Simulation summary

Crystal; Space group; System; Theory; Remark; Result
AgGaOS; P21/c; -; MACE-MPA-0 (machine-learned potential); -; average volume per atom 19.4 Å3/atom
TaRhCo4; F-43m; -; AM05; -; "average DOS within approximately ±0.4 eV of the Fermi level 1.401 states/eV per atom; spin polarization near EF -52.75 %; largest atomic spin magnetic moment 1.301 μB"
ordered Ga0.2Al0.8Sb; I-4; -; PBEsol; -; "a-axis length 9.738 Å; c lattice constant 6.159 Å"
In2GaN3; P31m; -; r²SCAN; -; "threshold energy for strong absorption (10 per micrometer) 2.301 eV; optical reflectivity at a wavelength of 589 nm 20.53 %; optical constant n at 589 nm 2.600; extinction coefficient at 589 nm 0.354; optical constant n at 193 nm 2.129"
LuMoO4Cl (010) surface; P-1; 11.9-Å-thick slab; LDA; -; CBM depth below vacuum 5.41 eV
NiAl; P3m1; (11-20) surface, 4.1 Å film; LDA; doubtful: it includes the strain energy of another functional's geometry; surface energy σ 2.02 J m-2
SrS3; Aea2; -; PBEsol; -; formation enthalpy -1.08 eV atom⁻¹
V6RhNi; Pm-3; -; HSE06; -; "ν (Hill average) 0.294; longitudinal wave velocity of the polycrystalline aggregate 7.131 km s⁻¹; vt (polycrystal) 3.853 km s⁻¹; Debye temperature ΘD from the average sound velocity 548.4 K"
ordered TaW0.8Mo0.2; P4/mmm; -; r²SCAN+SOC; doubtful: it includes the strain energy of another functional's geometry; formation enthalpy -0.12 eV atom⁻¹
GaNbO4 (010) surface; Pnc2; 9.3-Å-thick slab; PBEsol; -; calculated band gap 3.09 eV
TiMnRhSn; F-43m; Cd substituting for Mn, 1 in 8; r²SCAN; doubtful: the moment doesn't fit the electron count, so bands are partly filled on this k-mesh; "total spin magnetic moment of the cell 19.15 μB; largest atomic spin magnetic moment 3.473 μB"
C3Sn3Si2; Cm; -; PBEsol+D3(BJ); -; directionally averaged hole effective mass (harmonic mean) 0.278 m₀